r²SCAN+rVV10 predicts that RuCp2 adsorbed on Si(100)-(2×1), with one Br on each dimer atom (associative (non-dissociative) adsorption at 0.85 nm⁻²) has a d_min(Ru_ads···Br_surf), nonbonded of 3.99 angstrom and a largest Δd(Ru-C) on adsorption of 0.011 angstrom.